Task: estimate the r2SCAN result for a neutral arsenic-site vacancy (V_{As}) (4-fold site) in tetragonal sodium beryllium arsenide (NaBe₄As₃) [P4/mmm] (supercell size: 64 atoms, reference: pure elements).
Answer: formation energy 3.2 eV

Task: estimate the HSE06 result for a neutral phosphorus-site vacancy (V_{P}) (next to 2 Mo, 1 P and 2 W) in monoclinic W₂Mo₂P₅As₃ [Cm] (supercell size: 36 atoms, reference: pure elements) (remark: doubtful: it includes the strain energy of another functional's geometry).
Answer: formation energy 4.2 eV

Q: What does r²SCAN+SOC give for neutral antisite lanthanum on the yttrium sublattice (La_{Y}) (site 1 of 2) in tetragonal La₁₂Y₃In intermetallic [P4/mmm] (supercell size: 32 atoms, reference: pure elements) (remark: doubtful: it includes the strain energy of another functional's geometry)?
A: The formation energy is -0.1 eV.

Task: estimate the HSE06 result for a neutral oxygen-site vacancy (V_{O}) in a sheet of ReOF₂ (supercell size: 32 atoms, reference: pure elements) (remark: doubtful: it includes the strain energy of another functional's geometry).
Answer: formation energy 3.2 eV

Q: What does optB88-vdW give for a neutral lanthanum-site vacancy (V_{La}) (next to 2 Pd and 1 Pt) in tetragonal La₈PtPd₅ intermetallic [I-4] (supercell size: 28 atoms, reference: pure elements) (remark: doubtful: it includes the strain energy of another functional's geometry)?
A: The formation energy is 1.6 eV.

Task: estimate the SevenNet-l3i5 (machine-learned potential) result for a neutral Y-on-Zr antisite in YZrMo4 [F-43m] (24-atom cell, from the pure elements).
Answer: formation energy 0.4 eV

Q: What does LDA give for a neutral selenium-site vacancy (V_{Se}) (site 2 of 6) in monoclinic Cd₄SSe₃ [Pm] (supercell size: 32 atoms, reference: pure elements) (remark: doubtful: it includes the strain energy of another functional's geometry)?
A: The formation energy is 3.0 eV.

Task: estimate the MS0 result for a neutral niobium-site vacancy (V_{Nb}) (next to 5 Ge and 5 Pt) in monoclinic niobium platinum germanide (NbPtGe) [P2₁/m] (supercell size: 36 atoms, reference: pure elements) (remark: doubtful: it includes the strain energy of another functional's geometry).
Answer: formation energy 1.1 eV

Q: What does PET-MAD-S 1.6 (machine-learned potential) give for neutral antisite titanium on the zirconium sublattice (Ti_{Zr}) (site 1 of 2) in triclinic zirconium titanium nitride (Zr₄Ti₃N₇) [P-1] (supercell size: 28 atoms, reference: pure elements)?
A: The formation energy is 0.1 eV.

Task: estimate the r²SCAN+SOC result for a neutral Au vacancy (13-fold site) in MgAu8Al2 [P-1] (33-atom cell, from the pure elements) (remark: doubtful: it includes the strain energy of another functional's geometry).
Answer: formation energy 0.6 eV

Task: estimate the PET-OMat-S (machine-learned potential) result for a neutral chlorine-site vacancy (V_{Cl}) in a sheet of cadmium chloride (CdCl₂) (supercell of 36 atoms, under chlorine-rich conditions).
Answer: formation energy 2.9 eV

Q: What does HSE06 give for a neutral nickel interstitial (Niᵢ) in tetragonal yttrium nickel zinc arsenide (Y₂Ni₄ZnAs₃) [P-4m2] (supercell size: 30 atoms, reference: pure elements) (remark: doubtful: it includes the strain energy of another functional's geometry)?
A: The formation energy is 1.9 eV.

Task: estimate the r2SCAN result for a neutral germanium-site vacancy (V_{Ge}) in monoclinic W₂GeSi₃ [P2₁/m] (supercell size: 24 atoms, reference: pure elements).
Answer: formation energy 1.9 eV

Task: estimate the HSE06 result for a neutral bismuth-site vacancy (V_{Bi}) (6-fold site) in a sheet of bismuth telluride (Bi₂Te₃) (supercell of 30 atoms, under bismuth-rich conditions) (remark: doubtful: it includes the strain energy of another functional's geometry).
Answer: formation energy 2.4 eV

Q: What does HSE06 give for a neutral phosphorus-site vacancy (V_{P}) in orthorhombic LiEuPSe₄ [Ama2] (supercell size: 28 atoms, reference: pure elements) (remark: doubtful: it includes the strain energy of another functional's geometry)?
A: The formation energy is 2.3 eV.

Task: estimate the SevenNet-l3i5 (machine-learned potential) result for a neutral oxygen-site vacancy (V_{O}) in cubic zirconium titanium oxide (Zr₃TiO) [Pm-3m] (supercell size: 35 atoms, reference: pure elements).
Answer: formation energy 3.9 eV

Q: What does PET-OMat-S+D3(BJ) (machine-learned potential) give for a neutral selenium-site vacancy (V_{Se}) (site 1 of 3) in triclinic Ga₈Se₃S₅ [P1] (supercell size: 32 atoms, reference: pure elements)?
A: The formation energy is 2.6 eV.

Q: What does MACE-MPA-0 (machine-learned potential) give for a neutral Na vacancy in NaLiBe2As2 [P-3m1] (54-atom cell, from the pure elements)?
A: The formation energy is 1.5 eV.

Task: estimate the r2SCAN result for a neutral carbon-site vacancy (V_{C}) (next to 2 Si and 2 Ta) in tetragonal TaSiC₂ [P-4m2] (supercell size: 32 atoms, reference: pure elements).
Answer: formation energy 2.1 eV

Task: estimate the PBEsol result for neutral antisite niobium on the tantalum sublattice (Nb_{Ta}) (site 1 of 2) in hexagonal tantalum niobium vanadium nitride (Ta₂NbV₃N₆) [P-6] (supercell size: 36 atoms, reference: pure elements).
Answer: formation energy 0.1 eV

Q: What does PBEsol give for a neutral carbon-site vacancy (V_{C}) (next to 6 Nb) in rhombohedral zirconium niobium carbide (Zr₂Nb₂C₃) [R-3m] (supercell size: 28 atoms, reference: pure elements)?
A: The formation energy is 0.4 eV.

Task: estimate the PET-OMat-S (machine-learned potential) result for neutral antisite indium on the arsenic sublattice (In_{As}) (site 2 of 2) in monoclinic InGaPAs [P2] (supercell size: 24 atoms, reference: pure elements).
Answer: formation energy 2.0 eV

Task: estimate the PBEsol result for a neutral cobalt-site vacancy (V_{Co}) (next to 4 Co and 4 Fe) in rhombohedral Fe₃Co₄ intermetallic [R3m] (supercell of 28 atoms, under cobalt-rich conditions).
Answer: formation energy 1.7 eV

Q: What does LDA give for a neutral platinum-site vacancy (V_{Pt}) (site 2 of 3) in tetragonal yttrium platinum copper germanide (Y₂Pt₄CuGe₃) [P-4m2] (supercell size: 30 atoms, reference: pure elements) (remark: doubtful: it includes the strain energy of another functional's geometry)?
A: The formation energy is 1.2 eV.

Q: What does r²SCAN+SOC give for a neutral phosphorus-site vacancy (V_{P}) in trigonal lanthanum rhodium phosphide (La₃Rh₉P₂) [P-3m1] (supercell size: 28 atoms, reference: pure elements) (remark: doubtful: it includes the strain energy of another functional's geometry)?
A: The formation energy is 3.9 eV.

Task: estimate the r²SCAN+SOC result for a neutral titanium-site vacancy (V_{Ti}) (14-fold site) in orthorhombic Ti₃Ru₄Al intermetallic [Pmmm] (supercell size: 32 atoms, reference: pure elements).
Answer: formation energy 5.1 eV

Task: estimate the HSE06+D3(BJ) result for a neutral S vacancy (next to 1 Sn and 2 Ta) in TaSn2S4Se2 [C2/m] (27-atom cell, from the pure elements) (remark: doubtful: it includes the strain energy of another functional's geometry).
Answer: formation energy 2.2 eV

Task: estimate the r2SCAN result for a neutral H interstitial in Mg2Hf2Ti [I4/mmm] (25-atom cell, from the pure elements).
Answer: formation energy -0.7 eV

Q: What does HSE06 give for a neutral tellurium-site vacancy (V_{Te}) (next to 6 In) in rhombohedral In₂Ga₂STe₃ [R3m] (supercell size: 32 atoms, reference: pure elements) (remark: doubtful: it includes the strain energy of another functional's geometry)?
A: The formation energy is 1.5 eV.

Q: What does PBEsol give for a neutral P-on-Sb antisite in Ga8P5Sb3 [R3] (32-atom cell, from the pure elements)?
A: The formation energy is -0.6 eV.

Q: What does PET-MAD-S 1.6 (machine-learned potential) give for a neutral Zn vacancy (5-fold site) in Ca2Zn3Ga4Al [P-4m2] (40-atom cell, from the pure elements)?
A: The formation energy is 1.1 eV.

Task: estimate the rev-vdW-DF2 result for a neutral strontium-site vacancy (V_{Sr}) in monoclinic strontium silver zirconium sulfide (Sr₂Ag₂ZrS₅) [C2/m] (supercell size: 30 atoms, reference: pure elements).
Answer: formation energy 5.8 eV